Simulation summary

| Formula | Space group | Method | States at the Fermi level [per eV per atom] |
|---|---|---|---|
| Ge₃Zr | No. 63 | DFT (r2SCAN) | 0.24 |